Calculated properties

crystal & case & theory & remark & total cross section for ionization by electron impact at 50 eV [Å²] & total cross section for ionization by electron impact at 70 eV [Å²] & total cross section for ionization by electron impact at 100 eV [Å²] & total cross section for ionization by electron impact at 200 eV [Å²] & total cross section for ionization by electron impact at 500 eV [Å²] & total cross section for ionization by electron impact at 1000 eV [Å²] \\
\hline
gaseous HfCpH & name: (cyclopentadienyl)hydridohafnium & binary-encounter-Bethe (BEB) theory on Hartree-Fock orbitals with an ωB97M-V threshold & not checked against measurements; Hartree-Fock's electronic state may differ from DFT's; a ground state's spin is unsure; spin-contaminated; a structure keeps a stray imaginary mode & 16.4 & 16.8 & 15.9 & 12.3 & 7.09 & 4.27 \\
gaseous Rh(MeCp)(C2H4) & name: (ethylene)(methylcyclopentadienyl)rhodium & binary-encounter-Bethe (BEB) theory on Hartree-Fock orbitals with an ωB97M-V threshold & not checked against measurements; Hartree-Fock's electronic state may differ from DFT's & 23.2 & 24.5 & 23.9 & 19.1 & 11.3 & 6.89 \\
gaseous Al(acac)2 & name: bis(acetylacetonato)aluminium & binary-encounter-Bethe (BEB) theory on Hartree-Fock orbitals with an ωB97M-V threshold & not checked against measurements & 27.6 & 29.9 & 29.7 & 24.3 & 14.6 & 8.91 \\
gaseous SnMeEt & name: ethyl(methyl)tin & binary-encounter-Bethe (BEB) theory on Hartree-Fock orbitals with an ωB97M-V threshold & not checked against measurements & 13.1 & 13.3 & 12.5 & 9.49 & 5.36 & 3.20 \\